First-principles data

* P substituting for Ni at the Σ3 (111)[1-10] symmetric tilt grain boundary in CsCl-type NiAl, substituting for Ni 2.6 Å from the boundary plane, one solute atom per 0.57 nm²: r2SCAN (remark: not checked against measurements) ΔE$_{seg}$ from a substitutional site in bulk NiAl (negative = attractive) -0.58 eV